Calculations on HfZr$_{2}$Se$_{3}$S$_{3}$ (P1) with MACE-MPA-0+D3(BJ) (machine-learned potential) yield a frequency of the lowest Γ-point optical mode (negative values denote imaginary frequencies) of 55.62 1/cm. Calculations on Hf$_{2}$TaSe$_{4}$Te$_{2}$ (P3m1) (+1% [1$\bar{1}$00] uniaxial strain) with r2SCAN+D3(BJ) yield an average transverse strain of -0.200 %.